V3Mn2Ru (111) (P4/mmm) by r2SCAN meta-GGA -> specific surface energy 2.58 J/m^2
Ti3AlC4 (Pm-3m), manganese interstitial (Mn_i) by r2SCAN meta-GGA (remark: sensitive to the k-mesh) -> Eb of one added Mn atom -1.68 eV
LiMg6CrO8 (P4/mmm) by HSE06 hybrid DFT -> ΔHf -2.65 eV per atom
ZnAl2Te4 (I-4) by r²SCAN+rVV10 -> calculated minimum direct energy gap 2.19 eV
Sc3In2Te6 (C2/m) by r²SCAN+rVV10 -> elongation of the crystal's equilibrium form 1.04, flatness of the equilibrium crystal shape 1.838, area fraction of the dominant facet family in the Wulff shape 39 %, mean surface energy of the equilibrium morphology 0.38 J/m^2, formation energy E_f of 5 nm NPs -0.958 eV per atom, sphericity of the equilibrium crystal shape 0.85
Gd2GeBr2 (P-3m1) by r²SCAN+rVV10 -> largest site-resolved magnetic moment 7.04 μ_B, volume magnetization μ0M 0.00 T, FM stabilisation energy against the most favourable competing order -14 meV per magnetic atom
Y3InN (Pm-3m), boron interstitial (B_i) by r2SCAN meta-GGA -> Eb of one added B atom -1.42 eV, lattice volume expansion due to a single boron interstitial 11.1 Å3, net spin moment change of the simulation cell after inserting one boron atom 0.00 μ_B
MgNb2O6 (Pbcn), element: Nb by PBEsol+U+V (U and V by linear response) -> maximum local magnetic moment (PBEsol+U+V) 0.00 μ_B
LaZn3As3 (Pnma) by HSE06 with spin-orbit coupling where it matters, averaged at 300 K, over all directions -> direction-averaged hole mass from HSE06 0.42 m_0
Cu2GaTe3 (Imm2), (011) surface by r²SCAN+rVV10 -> specific surface energy 0.54 J/m^2
Zn2SiO4-III, iron substitutional on zinc (Fe_Zn) by the study of a defect in HSE06 (with r²SCAN's lattice and size correction) -> HSE06 donor charge transition level below the conduction band minimum 2.29 eV, deepest defect level from the nearest band edge (HSE06) 2.29 eV
Nb2OsB2 (P4/mnc) by r2SCAN meta-GGA -> ΔHf -0.68 eV per atom